Simulation summary

When CB electrons in disodium metasilicate (Na2SiO3) (Cmc21) is calculated with r2SCAN + SOC, the thermopower at 300 K for a doping level of 1e+18 cm⁻³ is -398 uV/K, the thermopower at 300 K for a doping level of 1e+19 cm⁻³ is -208 uV/K and the thermopower at 300 K for a doping level of 1e+20 cm⁻³ is -66 uV/K. When InGa7Sb8 (F-43m) is calculated with r2SCAN+rVV10, the average linear thermal expansion coefficient at 300 K is 6.6 10⁻⁶/K, the average linear thermal expansion coefficient between 300 and 1000 K is 7.0 10⁻⁶/K, the full-QHA average linear expansion coefficient α at 300 K is 6.8 10⁻⁶/K, the thermodynamic Gruneisen parameter (300 K) is 0.78, the rate of pressure rise with temperature at constant volume at 300 K is 1.1 MPa/K and the ZPE-induced relative change in equilibrium volume is 0.32 % of volume. When CB electrons in rock-salt scandium monobismuthide (Fm-3m) is calculated with r2SCAN + SOC (remark: The undoped crystal's own electrons and holes change the coefficient by 10 μV/K or more up to 10²¹ per cm³ at 300 K, up to 10²¹ at 600 K and up to 10²¹ at 900 K, and the second set's often at heavier doping and lower temperature too. Those values hang on the overlap, and on giving electrons and holes the same relaxation time. r2SCAN can close a real gap. HSE06 gives these bands no gap), the (S²σ/τ)_max at T = 300 K is 0.83 ×10¹⁰ W/(m K² s), the (S²σ/τ)_max at T = 600 K is 3.2 ×10¹⁰ W/(m K² s) and the (S²σ/τ)_max at T = 900 K is 6.6 ×10¹⁰ W/(m K² s). When Ca3Cr2O7 (Cmc21) is calculated with r2SCAN+U, the √⟨u²⟩ per Cartesian component for Ca at 298 K is 0.085 angstrom, the √⟨u²⟩ per Cartesian component for Cr at 298 K is 0.059 angstrom and the √⟨u²⟩ per Cartesian component for O at 298 K is 0.083 angstrom. When holes in SrP2O6 (P21/c) is calculated with HSE06 + SOC (remark: The holes are so heavy that they may hop rather than move in bands, which the calculation assumes), the thermopower at 900 K for a doping level of 1e+18 cm⁻³ is 832 uV/K, the thermopower at 900 K for a doping level of 1e+19 cm⁻³ is 634 uV/K, the thermopower at 900 K for a doping level of 1e+20 cm⁻³ is 436 uV/K and the thermopower at 900 K for a doping level of 1e+21 cm⁻³ is 236 uV/K. We ran DFT (r2SCAN) on NZP-type calcium titanium phosphate and found that its average self-force constant of Ca is 88 N/m, its average self-force constant of Ti is 396 N/m, its average self-force constant of P is 980 N/m and its average self-force constant of O is 351 N/m. When Sr3BCNCl2 (Pnma) (at 600 K) is calculated with DFT (r2SCAN), the κ-weighted median phonon group velocity for transport along the least conductive direction is 1.4 km s⁻¹ and the κ-weighted median phonon lifetime for transport along the least conductive direction is 1.5 ps. We ran r2SCAN + SOC on Ba3(BO3)P (P63/mmc) and found that its intrinsic conductivity normalised by the relaxation time τ at 900 K is 0.00032 ×10¹⁸ per Ω m s. When Tl6Si2O7 (P-3) is calculated with DFT (r2SCAN), the ν of the strongest IR band is 895 cm-1, the band strength A of the most intense IR absorption is 4808 km/mol, the total infrared intensity is 10435 km/mol and the frequency of the highest polar LO mode is 1043 cm-1. We ran DFT (r2SCAN) on BiInTa2O8 (P-1) and found that its ν of the strongest IR band is 465 cm-1, its band strength A of the most intense IR absorption is 1317 km/mol, its total infrared intensity is 17182 km/mol and its frequency of the highest polar LO mode is 854 cm-1. We ran r2SCAN+U on orthorhombic terbium cobaltate and found that its high-frequency dielectric constant is 6.52, its ionic part of the relative permittivity is 9.17, its refraction index is 2.55, its birefringence is 0.059, its R (below Eg) is 0.191 and its electronic polarizability is 7.96 Å³ per formula unit. When HfVO4 (C2/m) (at 300 K) is calculated with r2SCAN+U, the phonon thermal conductivity (κph) is 7.5 W/m·K, the lattice thermal conductivity κ_pure of isotopically pure material is 7.5 W/m·K, the polycrystalline lattice thermal conductivity (100 nm grain size) is 4.7 W/m·K, the phononic thermal diffusivity is 3.1 mm²/s, the constant-volume heat capacity is 2.38 MJ/(m³ K) and the mode-heat-capacity-weighted average anharmonic linewidth as a percentage of frequency is 2.3.